Calculated properties

CsN3 (101)/ZnO (10-10) interface; r2SCAN+rVV10 with HSE06 band edges; valence band lineup (CsN3 measured from ZnO) -0.896 eV; conduction band lineup (CsN3 measured from ZnO) 1.99 eV